rhombohedral perovskite BiAlO3
functional: DFT (r2SCAN)
remark: signs depend on the cell's orientation
purely electronic Pockels coefficient r51: 1.25 pm/V
purely electronic Pockels coefficient r33: 0.30 pm/V
purely electronic Pockels coefficient r13: 1.19 pm/V
purely electronic Pockels coefficient r22: 0.73 pm/V

MgZn2S3 (Imm2)
functional: DFT (r2SCAN)
remark: signs depend on the cell's orientation
purely electronic Pockels coefficient r13: 1.05 pm/V
purely electronic Pockels coefficient r51: 1.07 pm/V
purely electronic Pockels coefficient r23: -1.01 pm/V
purely electronic Pockels coefficient r42: -1.01 pm/V
purely electronic Pockels coefficient r33: 0.08 pm/V

CaSiTeO6 (P312)
functional: DFT (r2SCAN)
remark: signs depend on the cell's orientation
purely electronic Pockels coefficient r22: 1.08 pm/V
purely electronic Pockels coefficient r41: 0.00 pm/V

Zr3Pd4Sb4 (#121)
functional: DFT (r2SCAN)
remark: signs depend on the cell's orientation
purely electronic Pockels coefficient r41: 1.56 pm/V
purely electronic Pockels coefficient r63: 1.54 pm/V

CaAsP (#5)
functional: DFT (r2SCAN)
remark: signs depend on the cell's orientation
purely electronic Pockels coefficient r63: 0.52 pm/V
purely electronic Pockels coefficient r22: -2.26 pm/V
purely electronic Pockels coefficient r12: -1.50 pm/V
purely electronic Pockels coefficient r61: -1.16 pm/V
purely electronic Pockels coefficient r32: 0.23 pm/V
purely electronic Pockels coefficient r41: 0.27 pm/V

huntite-type TmAl3(BO3)4
functional: DFT (r2SCAN)
remark: signs depend on the cell's orientation
purely electronic Pockels coefficient r11: 0.68 pm/V
purely electronic Pockels coefficient r41: 0.00 pm/V

Cu2ZnSiS4 (#31)
functional: DFT (r2SCAN)
remark: signs depend on the cell's orientation
purely electronic Pockels coefficient r33: -0.77 pm/V
purely electronic Pockels coefficient r23: -0.03 pm/V
purely electronic Pockels coefficient r51: -0.23 pm/V
purely electronic Pockels coefficient r42: -0.03 pm/V
purely electronic Pockels coefficient r13: -0.24 pm/V

WSe2 (#187)
functional: r2SCAN and r2SCAN+rVV10
remark: signs depend on the cell's orientation
purely electronic Pockels coefficient r22: 0.37 pm/V

MgTiRhGa (#216)
functional: DFT (r2SCAN)
remark: signs depend on the cell's orientation
purely electronic Pockels coefficient r41: -0.25 pm/V

SrCaZnP2 (Cmc21)
functional: DFT (r2SCAN)
remark: signs depend on the cell's orientation
purely electronic Pockels coefficient r23: -1.38 pm/V
purely electronic Pockels coefficient r42: -1.36 pm/V
purely electronic Pockels coefficient r51: -0.62 pm/V
purely electronic Pockels coefficient r33: 0.23 pm/V
purely electronic Pockels coefficient r13: -0.57 pm/V

HfW2O8 (#198)
functional: DFT (r2SCAN)
remark: signs depend on the cell's orientation
purely electronic Pockels coefficient r41: 0.18 pm/V

YScV2O8 (#119)
functional: DFT (r2SCAN)
remark: signs depend on the cell's orientation
purely electronic Pockels coefficient r13: 0.47 pm/V
purely electronic Pockels coefficient r51: 0.39 pm/V

K2SnO2 (P212121)
functional: DFT (r2SCAN)
remark: signs depend on the cell's orientation
purely electronic Pockels coefficient r63: 0.66 pm/V
purely electronic Pockels coefficient r52: 0.70 pm/V
purely electronic Pockels coefficient r41: 0.68 pm/V

BeCN2 (Cm)
functional: r2SCAN and r2SCAN+rVV10
remark: signs depend on the cell's orientation
purely electronic Pockels coefficient r42: -2.86 pm/V
purely electronic Pockels coefficient r23: -2.59 pm/V
purely electronic Pockels coefficient r33: 1.96 pm/V
purely electronic Pockels coefficient r11: -1.65 pm/V
purely electronic Pockels coefficient r62: 1.10 pm/V
purely electronic Pockels coefficient r21: 0.88 pm/V

defect chalcopyrite ZnGa2Te4
functional: r2SCAN and r2SCAN+rVV10
remark: signs depend on the cell's orientation
purely electronic Pockels coefficient r41: -4.77 pm/V
purely electronic Pockels coefficient r63: -4.85 pm/V
purely electronic Pockels coefficient r51: 0.58 pm/V
purely electronic Pockels coefficient r13: 0.59 pm/V

SrGa2As2O7 (R32)
functional: DFT (r2SCAN)
remark: signs depend on the cell's orientation
purely electronic Pockels coefficient r11: -0.87 pm/V
purely electronic Pockels coefficient r41: 0.00 pm/V

2H-SiC
functional: DFT (r2SCAN)
remark: signs depend on the cell's orientation
purely electronic Pockels coefficient r33: -0.29 pm/V
purely electronic Pockels coefficient r51: 0.47 pm/V
purely electronic Pockels coefficient r13: 0.50 pm/V

Al5As2PSe3 (#25)
functional: DFT (r2SCAN)
remark: signs depend on the cell's orientation
purely electronic Pockels coefficient r51: 1.48 pm/V
purely electronic Pockels coefficient r23: -1.67 pm/V
purely electronic Pockels coefficient r42: -1.66 pm/V
purely electronic Pockels coefficient r13: 1.47 pm/V
purely electronic Pockels coefficient r33: 0.43 pm/V

AsS2 (#4)
functional: r2SCAN and r2SCAN+rVV10
remark: signs depend on the cell's orientation
purely electronic Pockels coefficient r22: -3.19 pm/V
purely electronic Pockels coefficient r12: -0.11 pm/V
purely electronic Pockels coefficient r32: 0.01 pm/V
purely electronic Pockels coefficient r43: 0.01 pm/V
purely electronic Pockels coefficient r61: -0.12 pm/V
purely electronic Pockels coefficient r41: -0.10 pm/V

ordered Cd0.5Zn0.5Se (#115)
functional: r2SCAN and r2SCAN+rVV10
remark: signs depend on the cell's orientation
purely electronic Pockels coefficient r51: 2.52 pm/V
purely electronic Pockels coefficient r13: 2.54 pm/V

Li8N2Se (I41md)
functional: DFT (r2SCAN)
remark: signs depend on the cell's orientation
purely electronic Pockels coefficient r13: 0.16 pm/V
purely electronic Pockels coefficient r33: -0.71 pm/V
purely electronic Pockels coefficient r51: 0.16 pm/V

Mg2HgTe3 (#9)
functional: r2SCAN and r2SCAN+rVV10
remark: signs depend on the cell's orientation
purely electronic Pockels coefficient r33: 5.78 pm/V
purely electronic Pockels coefficient r21: 3.73 pm/V
purely electronic Pockels coefficient r62: 3.70 pm/V
purely electronic Pockels coefficient r11: -3.57 pm/V
purely electronic Pockels coefficient r23: -2.68 pm/V
purely electronic Pockels coefficient r51: -2.45 pm/V

CdZn2Se3 (#9)
functional: r2SCAN and r2SCAN+rVV10
remark: signs depend on the cell's orientation
purely electronic Pockels coefficient r33: -2.71 pm/V
purely electronic Pockels coefficient r21: -1.98 pm/V
purely electronic Pockels coefficient r11: 2.00 pm/V
purely electronic Pockels coefficient r62: -1.99 pm/V
purely electronic Pockels coefficient r23: 1.41 pm/V
purely electronic Pockels coefficient r13: 1.39 pm/V

Tl2MoO4 (#5)
functional: DFT (r2SCAN)
remark: signs depend on the cell's orientation
purely electronic Pockels coefficient r61: -0.86 pm/V
purely electronic Pockels coefficient r22: 0.42 pm/V
purely electronic Pockels coefficient r32: 0.46 pm/V
purely electronic Pockels coefficient r43: 0.46 pm/V
purely electronic Pockels coefficient r12: -0.81 pm/V
purely electronic Pockels coefficient r63: -0.09 pm/V

MgGe(SO4)3 (#161)
functional: DFT (r2SCAN)
remark: signs depend on the cell's orientation
purely electronic Pockels coefficient r33: -0.45 pm/V
purely electronic Pockels coefficient r51: -0.09 pm/V
purely electronic Pockels coefficient r22: -0.30 pm/V
purely electronic Pockels coefficient r13: -0.10 pm/V

Cs3Ta(O2)4 (#121)
functional: DFT (r2SCAN)
remark: signs depend on the cell's orientation
purely electronic Pockels coefficient r63: 0.57 pm/V
purely electronic Pockels coefficient r41: 0.56 pm/V

Y2Ge2O7 (#96)
functional: DFT (r2SCAN)
remark: signs depend on the cell's orientation
purely electronic Pockels coefficient r41: 0.00 pm/V

LuYO3 (#5)
functional: DFT (r2SCAN)
remark: signs depend on the cell's orientation
purely electronic Pockels coefficient r32: -0.03 pm/V
purely electronic Pockels coefficient r22: -0.03 pm/V
purely electronic Pockels coefficient r43: -0.03 pm/V
purely electronic Pockels coefficient r61: 0.06 pm/V
purely electronic Pockels coefficient r12: 0.06 pm/V
purely electronic Pockels coefficient r52: 0.00 pm/V

PbZrO4 (#109)
functional: DFT (r2SCAN)
remark: signs depend on the cell's orientation
purely electronic Pockels coefficient r13: 0.13 pm/V
purely electronic Pockels coefficient r51: 0.12 pm/V
purely electronic Pockels coefficient r33: 0.28 pm/V

κ-Ga2O3 (Pna21)
functional: DFT (r2SCAN)
remark: signs depend on the cell's orientation
purely electronic Pockels coefficient r51: 0.06 pm/V
purely electronic Pockels coefficient r42: 0.06 pm/V
purely electronic Pockels coefficient r23: 0.06 pm/V
purely electronic Pockels coefficient r13: 0.06 pm/V
purely electronic Pockels coefficient r33: -0.11 pm/V

santite (KB5O6(OH)4·2H2O)
functional: r2SCAN and r2SCAN+rVV10
remark: signs depend on the cell's orientation
purely electronic Pockels coefficient r42: 0.00 pm/V
purely electronic Pockels coefficient r23: 0.00 pm/V
purely electronic Pockels coefficient r33: 0.13 pm/V
purely electronic Pockels coefficient r51: -0.05 pm/V
purely electronic Pockels coefficient r13: -0.04 pm/V

Mg3In2Se6 (R3)
functional: r2SCAN and r2SCAN+rVV10
remark: signs depend on the cell's orientation
purely electronic Pockels coefficient r33: -2.70 pm/V
purely electronic Pockels coefficient r11: -1.78 pm/V
purely electronic Pockels coefficient r13: 0.76 pm/V
purely electronic Pockels coefficient r51: 0.77 pm/V
purely electronic Pockels coefficient r22: -0.01 pm/V
purely electronic Pockels coefficient r41: 0.00 pm/V